Simulation summary

## HfZr4Ag (P4/mmm)
HSE results
remark: doubtful: it includes the strain energy of another functional's geometry
E_form: 0.01 eV atom⁻¹

## (1 0 1) Fe2Hf3In surface (P4/mmm, No. 123), 11.7 Å thin film
mBEEF results
DOS near E_F (about ±0.2 eV): 0.641 states/eV per atom

## AlMg2Pt (P6_3/mmc, No. 194)
HSE results
calculated VBM–CBM gap: 0.00 eV

## (0 1 0) IrNb2PdSi2 surface (Pmc2_1, No. 26), 22.0 Å thin film
HSE results
remark: doubtful: it includes the strain energy of another functional's geometry
surface energy σ: 3.01 J/m2

## ordered Ge0.125Si0.875 (R3m, No. 160), neutral germanium vacancy (V_Ge) (site 1 of 2), 48-atom host supercell
r²SCAN results
calculated electronic gap between occupied and empty levels: 0.000 eV

## Hf4N6TiZr (P3, No. 143), neutral antisite titanium on the hafnium sublattice (Ti_Hf) (site 1 of 2), 36-atom host supercell
r²SCAN results
DOS near E_F (about ±0.4 eV): 0.288 states/eV per atom

## monoclinic InO4V (C2/m, No. 12), silver incorporated on the indium sublattice (Ag_In) (site 2 of 2), 1/4 substitution
HLE17 results
M_tot per cell: 1.996 Bohr magnetons
max. atomic spin moment m_s: 0.587 Bohr magnetons

## In3Al3P5Sb (Cm), neutral Al vacancy (next to 3 P and 1 Sb), 36-atom cell, from the pure elements
HSE results
remark: doubtful: it includes the strain energy of another functional's geometry
formation energy E_f: 3.78 eV

## (11-20) Co2Mo3RuSi3 surface (P3m1, No. 156), 7.9 Å thin film
HSE results
remark: doubtful: it includes the strain energy of another functional's geometry
surface energy σ: 2.29 J/m2

## BiK3Nb2O9 (P-3m1, No. 164), neutral potassium vacancy (V_K) (site 1 of 2), 30-atom host supercell
HSE results
calculated largest energy gap near the Fermi level: 2.105 eV
calculated electronic gap between occupied and empty levels: 0.000 eV
M_tot per cell: 1 Bohr magnetons
max. atomic spin moment m_s: 0.136 Bohr magnetons

## LaSe2 (P2_1/c, No. 14), sulfur incorporated on the selenium sublattice (S_Se) (next to 1 Se), 1/16 substitution
AM05 results
remark: doubtful: it includes the strain energy of another functional's geometry
substitution energy E_sub: 0.07 eV

## ordered Mg2Sn0.5Ge0.5O4 (F-43m, No. 216)
TM results
m_h* (harmonic average over directions): 0.843 m_e

## AgCsS2Zn (Cmme, No. 67)
HSE results
volume: 27.4 A^3/atom

## Ca8Bi5S (I-4), neutral Bi vacancy (site 1 of 2), 28-atom cell, from the pure elements
WC results
remark: doubtful: it includes the strain energy of another functional's geometry
formation energy E_f: 1.83 eV

## MgP4 (P-1), Pb substituting for P (4-fold site), 1 in 24
r²SCAN results
M_tot per cell: 1 Bohr magnetons
max. atomic spin moment m_s: 0.182 Bohr magnetons

## MnTe8Ti (P422, No. 89)
LDA results
magnetic moment per atom: 0.25 μB/atom

## (1 0 1) BaLa4 surface (I4/mmm, No. 139), 7.3 Å thin film
TASK results
DOS near E_F (about ±0.2 eV): 1.378 states/eV per atom

## CFeY (P4_2/mmc, No. 131), neutral carbon vacancy (V_C), 24 atoms per supercell, pure elements as reference
HSE results
remark: doubtful: it includes the strain energy of another functional's geometry
formation energy E_f: 0.87 eV

## SrIr2B2 (Fddd), neutral Sr vacancy, 30-atom cell
GGA-PBEsol results
DOS near E_F (about ±0.4 eV): 0.209 states/eV per atom

## MnPt9Zr2 (P4/mmm, No. 123)
r2SCAN+rVV10 results
DOS near E_F (about ±0.4 eV): 0.506 states/eV per atom
degree of spin polarisation around E_F: 11.39 %
max. atomic spin moment m_s: 4.295 Bohr magnetons

## PbCd3S4 (Cm), (010) surface, 6.3 Å film
PET-OMAD-S (machine-learned potential) results
surface energy σ: 0.32 J/m2

## O2RbSb (C2/c, No. 15), neutral interstitial copper atom (Cu_i), 32-atom host supercell
GGA-PBEsol results
calculated largest energy gap near the Fermi level: 1.421 eV
calculated electronic gap between occupied and empty levels: 0.067 eV

## NpP (Pm-3m, No. 221)
MACE-MPA-0 (machine-learned potential) results
speed of sound (longitudinal, polycrystalline): 3.753 km/s
shear sound speed (polycrystalline): 1.533 km/s
Debye temperature from elastic constants: 192.6 K

## Ga3Rh2RuSc3 (P-62m, No. 189)
GGA-PBEsol results
lowest zone-center optical phonon frequency (negative if imaginary): 65.72 cm-1

## AgPdPt2Sc4 (R-3m, No. 166), neutral silver vacancy (V_Ag), 32-atom host supercell
HSE results
DOS near E_F (about ±0.4 eV): 0.506 states/eV per atom

## Ti2CrGa2 (P4/mbm)
PBEsol+SOC results
magnetic moment per atom: 0.28 μB/atom

## AlGa5InSb7 (P1, No. 1), middle dopant pair
mBEEF results
remark: doubtful: it includes the strain energy of another functional's geometry
energy of the pair relative to the two isolated defects: -0.051 eV

## BaGePdSi2 (I4mm, No. 107), neutral antisite palladium on the silicon sublattice (Pd_Si), 45 atoms per supercell, pure elements as reference
r2SCAN+SOC results
formation energy E_f: -0.09 eV

## (11-20) Bi2Sr3 surface (P-3m1, No. 164), 14.1 Å thin film
SCAN+rVV10 results
electron affinity (EA): 3.11 eV

## IrRh4 (R-3m), (10-11) surface, 4.6 Å film
GGA-PBEsol results
surface energy σ: 2.86 J/m2

## (1 1 0) Ni2W surface (Immm, No. 71), 6.4 Å thin film
r²SCAN results
nearest-neighbor distance averaged over all atoms: 2.516 Å
vertical distance between the film's topmost and bottommost nuclei: 4.155 Å
min. internuclear distance: 2.504 Å

## BiO2Pr2 (I4/mmm, No. 139)
r²SCAN results
magnetic moment per atom: 0.83 μB/atom